Calculated properties

wurtzite BP, H interstitial defect (H_i)
functional: r2SCAN, against HSE06's band edges
donor energy level below the bottom of the conduction band: 0.97 eV
H_i acceptor level above the VBM: 0.74 eV
deepest defect transition level, from the nearer of the VBM and CBM: 0.74 eV

NaSrAs in No. 189, H interstitial defect (H_i)
functional: r2SCAN+rVV10, against HSE06's band edges
donor energy level below the bottom of the conduction band: 0.81 eV
H_i acceptor level above the VBM: 0.80 eV
deepest defect transition level, from the nearer of the VBM and CBM: 0.80 eV